Calculations on Ti5SiO12 in P1, No. 1 with HSE06 yield a calculated E_gap of 5.1 eV.
Calculations on a neutral Zr-on-Hf antisite in MgHfZr6 in P4/mmm (32-atom cell) with PBEsol yield a DOS within ~0.4 eV of EF of 1.190 states/eV per atom.
Calculations on the (010) Hf2RuPdBi2 surface in I-42d, No. 122 (slab thickness = 6.8 Å) with PET-OMat-S (machine-learned potential) yield a γ_surf of 1.2 J m⁻².
With r²SCAN+rVV10, we obtain for CaSc4NiO8 in R3m, No. 160 a highest spin moment of any atom of 1.667 μB.
Calculations on a neutral vacant P site (Va_P) (site 2 of 8) in ordered In0.375Ga0.125Al0.5P in Pm, No. 6 (32 atoms per supercell, pure elements as reference) with LDA (remark: doubtful: it includes the strain energy of another functional's geometry) yield a defect formation energy of 3.7 eV.
With AM05, we obtain for a neutral Sr vacancy (20-fold site) in Sr3Ag2Ga7 in C2/m (36-atom cell) a DOS within ~0.4 eV of EF of 0.381 states/eV per atom.
Calculations on HgZn4S3Se2 in Imm2 with Stillinger-Weber (force field) (remark: without LO-TO splitting) yield a top zone-centre optical mode of 448 cm⁻¹.
Calculations on the (11-20) Ti6GaN surface in R-3, No. 148 (slab thickness = 11.5 Å) with r²SCAN yield a γ_surf of 2.3 J m⁻².
Calculations on a two-dimensional crystal of VSnS4 in C2/m, No. 12 (number of layers: 2) with rVV10 yield an electron work function of 6.2 eV.
With r²SCAN, we obtain for the neutral H interstitial (H_i) in TiHf2NbC4 in P2/m, No. 10 (supercell size: 32 atoms) a DOS within ~0.4 eV of EF of 0.241 states/eV per atom.
Calculations on a neutral vacant Zn site (Va_Zn) in ordered Mg0.25Cd0.25Zn0.5O in P-42m, No. 111 (supercell size: 32 atoms) with LDA yield a calculated largest energy gap near the Fermi level of 0.907 eV and a calculated energy of the lowest unoccupied state relative to the highest occupied state of 0.000 eV.
With LDA, we obtain for the (100) SrRuRhP2 surface in I-4m2, No. 119 (slab thickness = 7.9 Å) an electron work function of 4.1 eV.
Calculations on Sb substituting for As in Cs2Al2As2O9 in P-1 (1 in 4) with HSE06 yield a unit-cell edge length a of 5.109 Å, a b lattice parameter of 7.342 Å, a c-axis length of 8.406 Å, an average distance from the dopant site to its 4 nearest neighbors of 1.865 Å and an atomic volume change ΔΩ/Ω0 of 2.384 %.
With PBEsol, we obtain for the (100) PtSnSe surface in Pca2_1, No. 29 (slab thickness = 6.3 Å) a mean distance to the closest neighbouring atom of 2.470 Å, a slab thickness between the outermost nuclei of 4.666 Å and a minimum nearest-neighbour distance of 2.390 Å.
Calculations on ScInSnF6 in P3, No. 143 with r²SCAN+rVV10 (remark: doubtful) yield a lowest optical phonon frequency at Γ (imaginary shown as negative) of 29.71 cm⁻¹.
With rVV10, we obtain for BiInSb2Se6 in Cm a CBM effective mass of 0.23 m₀.
Calculations on Al at the Si position (Al_Si) in Ba3SiO5 in P-43m, No. 215 (sublattice concentration 1/4) with AM05 (remark: doubtful: it includes the strain energy of another functional's geometry) yield a ΔE_sub of 2.4 eV.
With HSE06, we obtain for a neutral vacant As site (Va_As) (site 2 of 3) in In5GaP3As3 in Cm, No. 8 (supercell size: 36 atoms) (remark: doubtful) a total spin moment per cell of 0.250 μB and a highest spin moment of any atom of 0.028 μB.
Calculations on Ta6Nb5 in C2/m, No. 12 with PET-OMAD-S (machine-learned potential) yield a polycrystalline shear modulus in the Voigt-Reuss-Hill approximation of 21.58 GPa, a polycrystalline Young's modulus (Hill) of 61.97 GPa, a Poisson's ratio (Voigt–Reuss–Hill average) of 0.436, a longitudinal sound velocity vl (polycrystalline) of 3.788 km/s, an aggregate shear-wave velocity VS of 1.275 km/s and a ΘD (elastic) of 165.9 K.
With PBEsol, we obtain for the (11-20) surface of PtCu2Al2 in P3m1 (4.1 Å film) (remark: doubtful) a DOS within ~0.2 eV of EF of 0.581 states/eV per atom.
Calculations on the (100) ordered Ga0.5Al0.5Sb surface in Pmn2_1, No. 31 (slab thickness = 17.3 Å) with HSE06 yield an ionization potential (IP) of 5.0 eV.
Calculations on the (100) MgNb2S4 surface in Pnnm, No. 58 (slab thickness = 5.7 Å) with r²SCAN yield an electron affinity χ of 3.7 eV.
Calculations on the neutral H interstitial (H_i) in NiCu in R-3m, No. 166 (36-site supercell, μ_Ni at the Ni-rich limit) with r²SCAN yield a defect formation energy of 0.1 eV.
With PBEsol, we obtain for SrAu2ZnSn in I-4m2, No. 119 a DOS within ~0.4 eV of EF of 0.451 states/eV per atom.